double perovskite IrNiLa2O6; r2SCAN+U; largest local moment: 1.66 Bohr magnetons; μ_0M_s: 0.09 T; magnetic energy difference ΔE = E_other − E_FM (lowest-energy other order): -8 meV per magnetic atom
Zr6Al2N [Fm-3m]; r2SCAN (remark: the magnetic order is undecided); largest local moment: 0.05 Bohr magnetons; μ_0M_s: 0.06 T; abs(P(E_F)): 49 %; magnetic energy difference ΔE = E_other − E_FM (lowest-energy other order): 1 meV per magnetic atom